PET-OMAD-S (machine-learned potential) gives Cu4Si2Te5Se in P1 an enthalpy of formation of -0.05 eV atom⁻¹.